crystal & symmetry & case & theory & remark & heat of formation [eV/atom] \\
\hline
PbSnO3 & R3c & - & DFT (PBE) & - & -1.34 \\
MnFePtNi & Pmmm & - & TPSS & doubtful: it includes the strain energy of another functional's geometry & -0.13 \\
HfTa3C2As2 & P3m1, No. 156 & - & DFT (PBE) & - & -0.31 \\
Hf2TiMoSi4 & Pmmm, No. 47 & - & SCAN & doubtful: it includes the strain energy of another functional's geometry & -0.35 \\
orthorhombic terbium chromite & - & - & PBE+U & - & -3.22 \\
HfCoSi4 & Amm2, No. 38 & - & MACE-MPA-0 (machine-learned potential) & - & -0.24 \\
ordered SnS1.25Se0.75 & Cm, No. 8 & Cm atomic arrangement with 46% mixed pairs & MACE-MPA-0 (machine-learned potential) & doubtful: it includes the strain energy of another functional's geometry & -0.35 \\
ordered Cd0.25Mg0.75S & P3m1, No. 156 & - & DFT (PBE) & - & -1.24 \\
AgCuSn8 & C222, No. 21 & - & DFT (PBEsol) & - & -0.02 \\
C14 TiCr2 & P63/mmc & - & PET-OMat-S (machine-learned potential) & - & -0.09 \\
Y5Fe4Si6 & Immm, No. 71 & - & DFT (PBE) & - & -0.61 \\
Zr3Al3C5 & P6_3/mmc, No. 194 & - & DFT (PBEsol) & - & -0.60 \\
ordered SnGe2Ta0.5Nb1.5Sb & I4mm, No. 107 & - & r2SCAN+rVV10 & doubtful: it includes the strain energy of another functional's geometry & -0.30 \\
Ca2SbF & P4/mmm & - & SevenNet-0 (machine-learned potential) & - & -2.05 \\
AlBiO4 & P63mc & - & DFT (PBE) & - & -1.34 \\
ThCr2Si2-type LaCo2Si2 & I4/mmm & - & DFT (PBE) & - & -0.73 \\